Simulation summary

compound; symmetry; system; functional; remark; result
glassy Ga2O3; -; O atom (bonded to 3 Ga at 1.84 to 1.92 Å), pristine, quenched model 6; r2SCAN; "such values missed their lab check; a learned potential made the glass"; "C_Q (e²qQ/h) of ¹⁷O 5.30 MHz; asymmetry parameter of the nuclear quadrupole interaction 0.19"
zinc-blende GaAs; F-43m, no. 216; Pt_Ga center, in the q = +1 charge state; PBEsol; "rough, as its electronic state depends on the k-points; the force constants are rough; sensitive to a small gap between the defect's levels"; spring constant along the Pt–As axis for each of the 4 nearest As atoms 7.4 eV/Å²
interstitial H near the interface of Si2N2O on Si(001); -; 1.3 Å into the Si from interface 2, bonded to 2 Si at charge +1, bonded to 1 Si at charge -1; HISS; "one site in one model; the same calculation in HSE06 missed its lab check"; energy of the +1/-1 charge transition level above the valence-band maximum of silicon 1.00 eV
a-In–Ga–Zn–O with cation ratio In:Ga:Zn = 3:1:2; -; "O atom (bonded to 4 In; 3.64 Å from the defect) at an O vacancy holding two H (charge +2; as one H on metal and a hydroxyl; the missing O was bonded to 1 In and 2 Zn; nearest metals Zn at 1.9 Å, Zn at 2.0 Å, In at 2.1 Å, In at 3.3 Å and Ga at 3.4 Å)"; HSE06 on r²SCAN geometries; "such values missed their lab check; a learned potential made the glass"; C_Q (e²qQ/h) of ¹⁷O 3.07 MHz
Zn2SiO4 with an amorphous structure; -; reaction Si-O + CH3OH → Si-OCH3 + H-O of one molecule with one Si-O bond, for one 1.58 Å Si–O bond chosen for a low-energy transition state, attacked Si bonded to 4 O, leaving O bonded to 1 Si and 1 Zn with a bond angle of 136°; PBE0-D3(BJ) on r²SCAN+rVV10 geometries; "a learned potential made the glass; the attacked bond doesn't fully break; a higher saddle may lie on the way"; calculated zone-center band gap of the transition-state supercell 4.77 eV
pristine Ru(0001); -; ordered monolayer of the phosphonic acid C12H27O3P (R-PO(OH)2 → RPO3H* + ½ H2, R = dodecyl), surface density 3.97 molecules per nm², 1 in each cell; rev-vdW-DF2; "this kind of calculation missed its lab check; such changes were mostly too negative"; work function difference (coated minus uncoated) -2.59 eV
TiAl; P4/mmm; free-standing 1.28 nm diameter [100] nanowire, indices of the four-atom cell, 32 atoms per repeat, as Al16Ti16, 300 K, current along the wire; PBEsol on rescaled r²SCAN geometries; not checked against measurements; "ballistic conductance 6.01 G₀; ballistic conductance per unit cross-sectional area 0.364 ×10¹⁵ S/m²; conductance per unit cross section relative to bulk in the ballistic limit 0.407; bulk-normalized conductivity (CRTA, same τ as bulk) 0.159; majority-spin fraction of the ballistic conductance 49 %"
monoclinic ZrO2; P21/c, no. 14; C_i center, total magnetic moment 1 μB for q = -1 and 0 μB for q = -2, metastable configuration at q = -1; r2SCAN; "one charge is never the lowest (negative U); such barriers missed their lab check, and real ones can be far lower"; "classical barrier for electron capture at charge state -1 (configuration-coordinate diagram) 0.11 eV; electron capture barrier from Marcus theory (initial charge state -1) 0.10 eV"